{"compound": "monoclinic PdSnAs", "space_group": "P2_1/c, no. 14", "system": "(10-1) surface", "method": "r2SCAN", "surface energy [J/m2]": 0.8}
{"compound": "hexagonal LuCo3Be2", "space_group": "P6/mmm, no. 191", "system": "(21-32) surface", "method": "PBEsol", "surface energy [J/m2]": 2.6}
{"compound": "tetragonal strontium ferrate(VI)", "space_group": "I4_1/a, no. 88", "system": "(112) surface", "method": "r2SCAN", "surface energy [J/m2]": 0.9}
{"compound": "monoclinic Sr2AuGe3", "space_group": "C2/m, no. 12", "method": "r2SCAN", "density [g/cm³]": 6.53, "cohesive energy [eV/atom]": 3.83, "states at Fermi level [per eV per atom]": 0.139}
{"compound": "rhombohedral AgCdF3", "space_group": "R3c, no. 161", "method": "r2SCAN-L", "mean shielding of ¹¹³Cd [ppm]": 3965, "spread of ¹¹³Cd's shielding between its sites [ppm]": 0}
{"compound": "tetragonal NiPdTeO6", "space_group": "P4_2nm, no. 102", "method": "r2SCAN+U", "bulk modulus [GPa]": 201}
{"compound": "β-cadmium oxalate", "method": "r2SCAN", "density [g/cm³]": 4.03, "energy above competing phases [meV/atom]": 86, "cohesive energy [eV/atom]": 5.23}
{"compound": "Ge2MoO5", "space_group": "P21/c", "system": "wavelength: 248, thickness: 2000, diameter: 50, bias: 3, gap: HSE06, bands: semilocal", "method": "AMSET (on r2SCAN's bands)", "mobility of electrons in the photodiode [cm²/(V s)]": 2.6, "mobility of holes in the photodiode [cm²/(V s)]": 2.3}
{"compound": "orthorhombic Li2Tl2GeTe4", "space_group": "Ibam, no. 72", "method": "r2SCAN+rVV10", "density [g/cm³]": 6.01, "energy above competing phases [meV/atom]": 33, "cohesive energy [eV/atom]": 2.96}
{"compound": "tetragonal PuNi2Ge2", "space_group": "I4/mmm, no. 139", "method": "r2SCAN, with independent particles", "film's extinction coefficient k at 248 nm": 1.85, "film's refractive index n at 248 nm": 2.47}
{"compound": "tetragonal Ba5Bi2O2", "space_group": "P4/mmm, no. 123", "method": "r2SCAN", "density [g/cm³]": 6.08, "energy above competing phases [meV/atom]": 38, "cohesive energy [eV/atom]": 4.17}
{"compound": "monoclinic Cs2N2Cl", "space_group": "C2/m, no. 12", "system": "(112) surface", "method": "r2SCAN+rVV10", "surface energy [J/m2]": 0.2}
{"compound": "orthorhombic strontium orthosilicate", "space_group": "Cmc2_1, no. 36", "observed": "Sr2SiO4 (orthorhombic, Pnma): density 4.506 g/cm³", "method": "r2SCAN0", "calculated least direct gap [eV]": 6.17, "density [g/cm³]": 5.17, "energy above competing phases [meV/atom]": 521}
{"compound": "trigonal Mg2Ga2S5", "space_group": "P-3m1, no. 164", "method": "HSE06", "calculated least direct gap [eV]": 2.37}
{"compound": "monoclinic Hf3ZrN2", "space_group": "Pm, no. 6", "method": "r2SCAN", "net moment [μB/atom]": 0.0}
{"compound": "trigonal Sn3GeO8", "space_group": "P3_221, no. 154", "system": "gap: HSE06", "method": "r2SCAN with the gap of HSE06, with independent particles", "highest principal long-wave refractive index": 1.81, "energy of the single oscillator that stands for its dispersion [eV]": 8.4}
{"compound": "hexagonal In2TeSe", "space_group": "P-6m2, no. 187", "method": "AMSET without the carriers' screening of phonons (r2SCAN's bands fitted to HSE06's, with spin-orbit coupling)", "share of polar phonons in the pure crystal's scattering of holes at 600 K [%]": 90, "ratio of the best axis's peak power factor with holes at 600 K by AMSET to the worst axis's at that doping": 3.6, "peak power factor with holes at 600 K by AMSET along the best axis [μW/(cm K²)]": 12.8, "conductivity with 10¹⁹ holes per cm³ at 600 K by AMSET [S/cm]": 67, "mobility with 10¹⁹ holes per cm³ at 600 K by AMSET [cm²/(V s)]": 42}
{"compound": "triplite (manganese(II) phosphate fluoride)", "method": "r2SCAN+U", "largest atomic moment [μB]": 4.25, "magnetisation [T]": 0.00, "lead of parallel spins over the best other order [meV per magnetic atom]": -9}
{"compound": "antiperovskite Ho3InN", "method": "r2SCAN, from the optical spectrum", "plasma energy of the free electrons [eV]": 3.34}
{"compound": "tetragonal Ga2GeTe", "space_group": "I-42d, no. 122", "method": "evGW0", "calculated band gap [eV]": 1.1}
{"compound": "orthorhombic Zn2TaN3", "space_group": "Cmc2_1, no. 36", "system": "(100) surface", "method": "r2SCAN+rVV10", "ionization energy [eV]": 5.8}
{"compound": "tetragonal Pd3Te", "space_group": "I-4, no. 82", "method": "r2SCAN, from the optical spectrum", "plasma energy of the free electrons [eV]": 2.12}
{"compound": "rhombohedral scandium sulfate", "space_group": "R-3, no. 148", "observed": "formation enthalpy -881 kcal/mol (298 K, solution calorimetry)", "method": "r2SCAN", "energy of formation [eV/atom]": -2.2}
{"compound": "tetragonal Sc4MgIn3", "space_group": "I4/mmm, no. 139", "system": "(001) surface", "method": "r2SCAN", "surface energy [J/m2]": 1.4}